Computed values

compound  space group  theory  remark  ΔE_mix vs. C2/m Nb2PdS4 and C2/m Nb2NiS4 [meV/atom]
Nb4NiPdS8  P-1  optPBE-vdW  doubtful: it includes the strain energy of another functional's geometry  7.944